DFT results

Formula	System	Method	Remark	Energy relative to the average O site (charge +1) [eV]
H_i defect in amorphous In-Sn oxide, cation ratio In:Sn = 5:1	mean over O sites bonded to 3 In	r2SCAN	a learned potential made the glass; not checked against measurements	-0.32
H_int in a-InGaSnZnO, In:Ga:Sn:Zn = 2:1:1:2	mean over O sites bonded to 1 Sn + 2 Zn	r2SCAN	a learned potential made the glass; not checked against measurements	-0.28